{"compound": "monoclinic Ga2O3", "system": "Sb-on-Ga substitution (Sb_Ga), at the Ga site with 6 O neighbors (average distance 2.00 Å), spin moment 1 μB in the +1 charge state and 0 μB in the 0 charge state", "method": "HSE06 + one-dimensional multiphonon theory", "remark": "one charge is never the lowest (negative U); near or past the s-wave limit, so it only shows fast capture; such values missed their lab check badly, and real capture can be far faster", "σn(T = 300 K) for direct multiphonon capture of an electron at a defect of charge +1 [cm²]": 2.2e-12, "σn(T = 150 K) for direct multiphonon capture of an electron at a defect of charge +1 [cm²]": 4.9e-12, "σn(T = 450 K) for direct multiphonon capture of an electron at a defect of charge +1 [cm²]": 1.3e-12, "electron capture coefficient Cn at 300 K by direct multiphonon capture, initial charge state +1 [cm³/s]": 5e-05, "local Arrhenius activation energy of the electron-capture cross-section σn at about 300 K, trap charge +1 before capture [eV]": -0.03}
{"compound": "wurtzite BeO", "space_group": "P63mc, No. 186", "system": "diffusion of the N_O-Va_O complex, path: the lowest for long-range travel within one plane, charge -1", "method": "r2SCAN meta-GGA", "remark": "a rival form or path lies close; not checked against measurements", "lowest eigenvalue of the saddle-point elastic dipole tensor relative to the orientation-averaged ground state (positive for lattice expansion) [eV]": 2.7, "intermediate principal value of the saddle-point elastic dipole tensor relative to the orientation-averaged ground state (positive = expansive) [eV]": 3.6, "highest principal value of the activation elastic dipole tensor (saddle point minus orientation-averaged ground state, positive for expansion) [eV]": 12.9}
{"compound": "reaction HfCp(NH)Cl* → HfCpNCl* + H* on Hf/N-terminated HfN(100)", "method": "r2SCAN+rVV10//rev-vdW-DF2", "remark": "this method puts whole depositions too far uphill", "surface reaction energy ΔE, each adsorbate in its own cell [eV]": 0.22}
{"compound": "TiAl3", "space_group": "I4/mmm, No. 139", "system": "vacancy-mediated Bi diffusion, on the Al sublattice, in a pair with one Al vacancy", "method": "r2SCAN meta-GGA", "remark": "not checked against measurements", "impurity–vacancy binding energy (positive if attractive) [eV]": 0.52}
{"compound": "NbSi2", "space_group": "P6222, No. 180", "system": "free-standing (0001) slab, 1.1 nm thick,, 5-layer slab at 300 K, current in the [11-20] direction", "method": "PBEsol + non-self-consistent spin-orbit coupling on rescaled r2SCAN geometries", "remark": "not checked against measurements", "ballistic conductance per unit width at E − EF = -0.2 eV [G₀/nm]": 7.30, "ballistic conductance per unit width at E − EF = -0.1 eV [G₀/nm]": 7.58, "ballistic conductance per unit width at E − EF = +0.1 eV [G₀/nm]": 6.89, "ballistic conductance per unit width at E − EF = +0.2 eV [G₀/nm]": 6.82}
{"compound": "polar orthorhombic (Pca21) Hf0.75Zr0.25O2 with Y on 12.5% of the cation sites and compensating vacancies on 3.12% of the O sites", "system": "zero stress, one Hf21Zr7Y4O62 special quasirandom structure (SQS)", "method": "HSE06 hybrid DFT", "remark": "not checked against measurements", "mean optical dielectric constant": 4.34}
{"compound": "C", "space_group": "Fd-3m", "system": "Mn on C's site, charge +1, spin 1, about C3v symmetry, nucleus: Mn with 12 C at 1.77 to 2.56 Å, part of the defect and with the most spin", "method": "HSE06 hybrid DFT", "remark": "transition-metal guests' couplings missed their lab check; the orbital term is left out, and may be large", "⁵⁵Mn isotropic hyperfine coupling constant [MHz]": -17.4, "⁵⁵Mn dipolar HFC constant (A∥ − A_iso)/2 [MHz]": 1.15}
{"compound": "3C-SiC:V (F-43m, [V] = 1.5×10²¹ cm⁻³, 3.12% of C sites)", "system": "neutral dopant in a 3m configuration, repeated periodically, cell clamped at the dopant-free r2SCAN lattice, SO coupling ignored", "method": "r2SCAN meta-GGA", "remark": "not checked against measurements; its carriers are neither clearly free nor bound; the valence band edge is ill-defined", "calculated mean energy of the minority-spin V d level in the gap (above the valence band edge) [eV]": 0.770, "calculated bottom of the minority-spin V d level in the gap (above the valence band edge) [eV]": 0.57, "calculated top of the minority-spin V d level in the gap (above the valence band edge) [eV]": 0.900, "filling of the minority-spin V d level in the gap [%]": 100, "share on V of the minority-spin V d level in the gap [%]": 42}
{"compound": "amorphous gallium zinc oxide with an atomic Ga:Zn ratio of 2:1", "system": "Ga atom (bonded to 4 O; 3.11 Å from the defect) at interstitial H (charge -1; as a hydroxyl; nearest metals Ga at 2.4 Å, Zn at 2.5 Å, Zn at 3.1 Å, Ga at 3.1 Å and Zn at 3.2 Å)", "method": "r2SCAN meta-GGA", "remark": "such values missed their lab check; a learned potential made the glass; it may ionize in a larger cell; metals trap two of the electrons; the sign means little, as η is near 1", "nuclear quadrupole coupling constant C_Q of ⁷¹Ga [MHz]": -20.4, "asymmetry parameter of the nuclear quadrupole interaction": 0.90}
{"compound": "α-quartz SiO2", "system": "Hf–N defect pair (Hf_Si–N_O), charge-state-specific ground-state geometry", "method": "HSE06 hybrid DFT", "remark": "depends on the cell's size; energies and stresses disagree on it; not checked against measurements", "trace of the relaxation volume tensor for q = +2, EF at the VBM [Å^3]": -6.8, "relaxation volume at charge +2, Fermi level at the bottom of the conduction band [Å^3]": 26.8}
{"compound": "isolated Ge_ad on H:Si(100)-(2×1) (one Si–H bond per dimer atom)", "method": "r2SCAN+rVV10", "d(ad–Si), shortest, most stable site [Å]": 2.40, "zad − z_top(clean) at the lowest-energy site [Å]": 0.16, "Bader charge at the most stable site [e]": 0.07, "absolute Hirshfeld spin moment of the adatom at its most stable site [Bohr magnetons]": 0.00}
{"compound": "InP", "system": "Li-on-In substitution (Li_In), charge -2, Td symmetry, local vibrational mode: the 3rd highest of 3, 3-fold degenerate, in a phonon gap", "method": "HSE06 at r2SCAN's lattice", "remark": "its lab check passed, but had no case like this", "harmonic vibrational frequency (64-site supercell, single k-point) [cm⁻¹]": 235}
{"compound": "Si_C near the 4H-SiC(11-20)/SiO2 interface", "system": "site coordinated to 4 Si in the 4H-SiC layer, at a distance of 3.8 Å from interface 1", "method": "HISS", "remark": "one site in one model; one charge is only metastable; the same calculation in HSE06 missed its lab check", "E(+2/+1) − EV in terms of the 4H-SiC valence band edge [eV]": -0.09}
{"compound": "reaction Al(Me-amd)(CH3)2* → Al(Me-amd)(CH3)* + CH3* on Al/Cu-terminated θ-CuAl2(101)", "system": "Me-amd: N,N'-dimethylacetamidinate", "method": "RPBE//rev-vdW-DF2", "Ea,app (from the gas-phase reactant) [eV]": 0.40}
{"compound": "V_Al defect in the interface region of Al2O3 on Al0.25Ga0.75N(0001)", "system": "in Al0.25Ga0.75N, 3.4 Å from interface 1 (Al0.25Ga0.75N (0001), Ga face, against Al2O3), 4 N neighbours", "method": "HSE06 hybrid DFT", "remark": "one site in one model", "net spin magnetic moment in charge state -1 [Bohr magnetons]": 2, "smallest N-N interatomic distance across the vacant site (charge state -1) [Å]": 3.52, "highest Hirshfeld atomic spin density, on N, q = -1 [Bohr magnetons]": 0.75}
{"compound": "Mo", "space_group": "Im-3m", "system": "ordered alloy with W on 1 of 16 Mo sites, neutral Mo15W cell of symmetry Pm-3m", "method": "DFT (PBEsol)", "mean a-axis lattice parameter in terms of the host cell [Å]": 3.132}
{"compound": "amorphous In2O3", "system": "In atom (bonded to 5 O; 2.66 Å from the defect) at interstitial H (charge -1; as a hydroxyl; nearest metals In at 2.3 Å, In at 2.6 Å, In at 2.7 Å, In at 2.9 Å and In at 3.0 Å)", "method": "r2SCAN meta-GGA", "remark": "not checked against measurements; a learned potential made the glass; metals trap two of the electrons, and in HSE06 such forms are almost never as stable as charge +1; includes a lasting rearrangement of the glass; without the cell's charged background, about 0.2 eV higher per unit of positive charge; with the core hole its sign may differ", "initial-state In 1s core-level shift (CLS) from the mean In binding energy in the defect-free film [eV]": 0.46, "In 1s binding energy shift in the initial-state approximation, relative to the same atom without the defect [eV]": 0.11}
{"compound": "(001)-(2×1) surface of Ge, clean away from the reaction site", "system": "reaction GaCH3* → Ga* + CH3* (decomposition of an adsorbed fragment; the group's CH3 moves to a surface Ge atom that is three or more bonds from its site) bridging neighbouring atoms of two dimers in one row (Ge and Ge), surface supercell of 2.56 nm²", "method": "r2SCAN+rVV10", "ZPE correction to Ea [eV]": -0.02, "difference in zero-point energy between products and reactants (products minus reactants) [eV]": 0.02}
{"compound": "hydroxylated monoclinic-phase HfO2(-111) at 2.3 terminal plus 2.3 bridging OH per nm²", "system": "reaction O-H* + O-AlMe2* → (O)2AlMe* + CH4 (later ligand exchange; following O-H* + AlMe3 → O-AlMe2* + CH4; the grafted Al is bonded to one O and one OH of the surface), simulation cell of area 1.31 nm²", "method": "HSE06-D3(BJ)//r2SCAN+rVV10", "slab LUMO energy relative to vacuum after the reaction step (any gaseous product removed) [eV]": -2.02}
{"compound": "a-InGaZnO (In:Ga:Zn = 5:1:6)", "system": "O atom (bonded to 3 In and 1 Zn; to 4 In and 1 Zn without the defect; 2.77 Å from the defect) at an O vacancy holding one H (charge -1; as H on metal; the missing O was bonded to 4 In; nearest metals In at 1.5 Å, In at 2.1 Å, In at 2.2 Å, In at 2.5 Å and Zn at 3.7 Å)", "method": "LAK on r2SCAN geometries", "remark": "such values missed their lab check; a learned potential made the glass; it may ionize in a larger cell; metals trap two of the electrons, and in HSE06 such forms are almost never as stable as charge +1", "¹⁷O C_Q [MHz]": 2.00}
{"compound": "near-interface V_Si in a SiO2/Si0.75Ge0.25(110) stack (Si0.75Ge0.25 strained to Si)", "system": "8.5 Å from interface 2 on the Si0.75Ge0.25 side, at a site with 1 Ge and 3 Si nearest neighbours", "method": "r2SCAN meta-GGA", "remark": "one site in one model; a nearby site is lower; a lower state of another sort isn't counted; the same calculation in HSE06 missed its lab check", "effective correlation energy U_eff at charge state +1 [eV]": 0.16, "effective correlation energy U_eff at charge state 0 [eV]": 0.64, "effective correlation energy U_eff at charge state -1 [eV]": 0.39, "effective correlation energy U_eff at charge state -2 [eV]": 0.34}
{"compound": "bare Ru(0001)", "system": "band of the wag of H bonded to Ru and Si (the lower in wavenumber of 2 such; one mode per cell) at the reacting site before the step SiH3* → SiH2* + H* (earlier: SiH4 dissociates at its bond to H), 1.0 nm² cell", "method": "DFT (PBEsol)", "remark": "not checked against measurements; other bonds also changed, which the equation doesn't show", "infrared intensity per cell for polarization perpendicular to the surface [km/mol]": 0.0}
{"compound": "wurtzite GaN", "space_group": "P63mc", "system": "B on Ga's site next to interstitial N, charge -1, Cs symmetry, local vibrational mode: the 9th highest of 10, in a phonon gap", "method": "r2SCAN meta-GGA", "remark": "its lab check passed, but had no case like this", "isotopic shift Δν in the harmonic approximation (¹⁰B relative to ¹¹B at the B atom of the defect) [cm⁻¹]": 1.4, "isotopic shift in harmonic frequency on replacing the defect's ¹⁴N with ¹⁵N [cm⁻¹]": -0.6, "isotopic shift in harmonic frequency on replacing ¹⁴N with ¹⁵N at a site 1.65 Å from the defect's B [cm⁻¹]": -6.1}
{"compound": "InGaZnO4", "space_group": "P2/m, No. 10", "system": "W–vacancy defect pair (W_In–Va_In), Ga and Zn ordered in rows, charge -1, spin 1/2, on the In site with 6 O at a mean 2.19 Å and the In site with 6 O at a mean 2.19 Å, about C1 symmetry, nucleus: Zn with 4 O at 1.96 to 2.03 Å, 3.58 Å from the atom with the most spin", "method": "PBEsol on HSE06 geometries", "remark": "sensitive to the k-mesh", "eQV_zz/h (⁶⁷Zn) [MHz]": 7.89, "Voronoi atomic spin population ρ [electrons]": 0.002}
{"compound": "reaction Al(iPr-amd)I* → AlI* + iPr-amd* on Al-terminated Ni2Al3(10-11)", "system": "iPr-amd: N,N'-diisopropylacetamidinate", "method": "RPBE//rev-vdW-DF2", "transition-state energy relative to the adsorbed reactant [eV]": 1.28}
{"compound": "GaSb", "space_group": "F-43m, No. 216", "system": "fully relaxed (111)[11-2] shear deformation", "method": "r2SCAN meta-GGA", "shear-induced dilatation at 1.4% shear strain [%]": 0.0, "shear-induced dilatation at 3.5% shear strain [%]": 0.0, "shear-induced dilatation at 7% shear strain [%]": 0.0, "shear-induced dilatation at 10.5% shear strain [%]": -0.2, "shear-induced dilatation at 14% shear strain [%]": -0.2, "shear-induced dilatation at 17.5% shear strain [%]": -0.4}
{"compound": "first intermediate in the aqueous cleavage of the In-O bond of In(OH)2(H2O)-OSi(OH)3 (a cluster model of a silicate of In) by H3PO4", "system": "3 further explicit waters, etchant at 1 mol/L, a path on which the metal first binds the new group; at this point: with the bond whole and a new group other than water on the metal", "method": "ωB97M-V/SMD//B3LYP-D4", "In–O(leaving group) Wiberg bond index": 0.44, "IAO partial charge of the central In [e]": 1.60, "intrinsic atomic orbital (IAO) charge of the departing oxygen [e]": -1.05}
{"compound": "zircon-type HfSiO4", "system": "Ti-on-Hf substitution (Ti_Hf), charge +1, spin 1/2, about C1 symmetry, nucleus: O with 1 Si at 1.65 Å, 1 Ti at 2.08 Å and 1 Hf at 2.32 Å, 2.63 Å from the atom with the most spin", "method": "HSE06 hybrid DFT", "a_iso(¹⁷O) [MHz]": -8.79, "anisotropic part b of the ¹⁷O hyperfine interaction (A∥ = a_iso + 2b) [MHz]": -4.18, "¹⁷O quadrupole coupling constant [MHz]": 4.14, "nuclear quadrupole coupling asymmetry η": 0.65, "Voronoi atomic spin population ρ [electrons]": 0.023, "net s-electron spin within the atom's projector augmented-wave sphere [electrons]": 0.001}
{"compound": "amorphous Ti72C18N10", "system": "melt-quenched", "method": "r2SCAN on PBEsol geometries", "remark": "a learned potential made the glass", "density of states at the Fermi level [states/(eV atom)]": 0.79}
{"compound": "alpha-Al2O3", "space_group": "R-3c", "system": "C on Al's site next to Mg on Al's site, charge -1, spin 1/2, about C1 symmetry, nucleus: Al with 6 O at 1.76 to 2.08 Å, 2.9 Å from the atom with the most spin", "method": "PBEsol on HSE06 geometries", "remark": "the isotropic part lacks core polarization", "²⁷Al Fermi contact coupling A_iso [MHz]": 18.8, "²⁷Al anisotropic hyperfine constant b (A∥ = a + 2b) [MHz]": 1.73}
{"compound": "inward diffusion of H at the TiN(100) surface", "system": "1.4 H/nm², most stable site at depth ≤ 2.15 Å → most stable site at 2.15–4.3 Å depth", "method": "RPBE on rescaled rev-vdW-DF2 geometries", "remark": "not checked against measurements", "overall classical barrier height (ZPE excluded) [eV]": 1.06}
{"compound": "gaseous InMe(vinyl)", "system": "name: methyl(vinyl)indium", "method": "G0W0@ωB97X-D3(BJ)//ωB97X-D3(BJ)", "remark": "not checked against measurements", "binding energy of occupied level 1 counted down from the HOMO, degenerate levels counted once [eV]": 7.1, "binding energy of occupied level 2 counted down from the HOMO, degenerate levels counted once [eV]": 9.1, "binding energy of occupied level 3 counted down from the HOMO, degenerate levels counted once [eV]": 9.6, "binding energy of occupied level 4 counted down from the HOMO, degenerate levels counted once [eV]": 10.1, "binding energy of occupied level 5 counted down from the HOMO, degenerate levels counted once [eV]": 11.9, "binding energy of occupied level 6 counted down from the HOMO, degenerate levels counted once [eV]": 12.5}